DFT results

crystal  symmetry  system  experiment  theory  remark  result
AgCoInPd  Pmmm, orthorhombic  -  -  rMS-RPBEl  -  average volume per atom 16.1 Å³ per atom
ordered Mg1.75Zn0.25Sn  P-43m, cubic  -  -  PBEsol+D3(BJ)  -  formation energy from the elements -0.15 eV atom⁻¹
Bi2CaN6Zn3  P1, triclinic  -  -  PBEsol  -  Debye temperature from elastic constants 337.4 K
Cu  Fm-3m  +0.5% biaxial strain in the (110) plane  -  MN12-L  -  density of states N(E) averaged over approximately EF ± 0.2 eV 0.285 states/eV per atom; ⟨vF⟩ 11.46 10⁵ m/s
Ca3GeO5  P-43m, cubic  -  -  r²SCAN  -  average volume per atom 14.3 Å³ per atom
Cd2HgTe4Zn  Pm, monoclinic  -  -  PBEsol  -  calculated energy gap 0.32 eV
MgPbSSe  P1, triclinic  -  -  HISS  -  average electron effective mass 0.45 m0
A15 V3Ge  Pm-3n  -2.4% uniaxial strain along [110]  -  WC  -  density of states N(E) averaged over approximately EF ± 0.2 eV 1.468 states/eV per atom
AlCuY2  P4/mmm, tetragonal  -  -  rSCAN  -  calculated energy gap 0.00 eV
B2CoIr2Sc  Cccm, orthorhombic  -2% biaxial strain in the (010) plane  -  r²SCAN  -  maximum first-shell bond length around scandium 3.098 angstrom; ε⊥ (normal to the (010) plane) 1.666 %
CsSe3V  C2221, orthorhombic  -  -  PET-OMat-S (machine-learned potential)  without LO-TO splitting  highest-frequency Γ mode without LO–TO splitting 380 1/cm
Al4As4MgSe  R3m, rhombohedral  -  -  r²SCAN  -  formation energy from the elements -0.77 eV atom⁻¹
NiTi2W  P4/mmm, tetragonal  -  -  SevenNet-l3i5 (machine-learned potential)  -  formation energy from the elements -0.31 eV atom⁻¹
As4Ca2Cs3RbSr2  Fmm2, orthorhombic  -  -  PBEsol  -  calculated energy gap 1.13 eV
CaPd2PSi  I4mm  on the lattice of CaPd2PAs  -  r²SCAN  -  calculated energy gap 0.00 eV
ILaN2Th  P21/m, monoclinic  -  -  r²SCAN  doubtful  average electron effective mass 0.91 m0
P4ReTaW2  C2, monoclinic  -  -  PBEsol  -  frequency of the lowest Γ-point optical mode (negative values denote imaginary frequencies) 110.4 1/cm; electron-phonon coupling parameter 0.371; electronic mean free path ℓ at 300 K 6.867 nm
Y3Ga  Pm-3m  -  -  PBEsol  -  formation energy from the elements -0.27 eV atom⁻¹
Bi2O2S  Pnnm, orthorhombic  at 16 GPa  -  mBEEF  -  average volume per atom 15.5 Å³ per atom
Ag2CuRu  P4mm  -  -  MACE-MPA-0 (machine-learned potential)  -  incompressibility 119 GPa
Ag2B  P-3m1, trigonal  -  -  PBEsol  -  density of states N(E) averaged over approximately EF ± 0.2 eV 0.262 states/eV per atom; Drude ħω_p (rms average over x, y and z) 7.234 eV; ab-plane unscreened plasma frequency 7.939 eV; ħω_p,c 5.563 eV; orientationally averaged ρλ figure of merit 10.03 10⁻¹⁶ Ω m²; basal-plane ρλ 8.123 10⁻¹⁶ Ω m²
La3Ge  I4/mmm  -  -  PBEsol  without LO-TO splitting  highest-frequency Γ mode without LO–TO splitting 116 1/cm
YBiO4  C2/c  on the lattice of LaBiO4  -  DD-r2SCANH  -  calculated energy gap 2.41 eV
Bi2Se3  P21/m, monoclinic  -4.5% biaxial strain in the (100) plane, other dimensions held  unstrained Bi2Se3 (R-3m): electronic permittivity 29 (in the basal plane)  r²SCAN  doubtful  relative permittivity εr (electronic contribution, averaged over directions) 14.44; static refractive index n(0) averaged over directions 3.800
BaPtSeO6  P312  -  -  PET-OMat-S (machine-learned potential)  -  frequency of the lowest Γ-point optical mode (negative values denote imaginary frequencies) 84.64 1/cm
Li2S3SeTa2  P3m1, trigonal  -1.5% uniaxial strain along [1-100]  -  PBEsol  -  frequency of the lowest Γ-point optical mode (negative values denote imaginary frequencies) 44.93 1/cm; relative permittivity εr (electronic contribution, averaged over directions) 11.78; static refractive index n(0) averaged over directions 3.432
CaO4Sn3  P-62c, hexagonal  -  -  AK13  -  relative permittivity εr (electronic contribution, averaged over directions) 5.646; static refractive index n(0) averaged over directions 2.376
PCl3  P63  -  -  rVV10  without LO-TO splitting  highest-frequency Γ mode without LO–TO splitting 466 1/cm
Pb3Te5Zn2  I-4m2, tetragonal  -  -  B1WC  -  calculated energy gap 0.98 eV
B2La2NiPdRh4  I4/mmm, tetragonal  +3% uniaxial strain along [001], other dimensions held  -  HSE06  -  calculated energy gap 0.00 eV
Cl5Cs4Tl  I4, tetragonal  +2.4% uniaxial strain along [100]  -  r²SCAN  -  energy difference ΔE with respect to the unstrained lattice 1.377 meV atom⁻¹; uniaxial stress σ (positive in tension) 0.450 GPa
Ga4TeSeS2  Cm  -  -  r2SCAN+D3(BJ)  doubtful  average electron effective mass 0.22 m0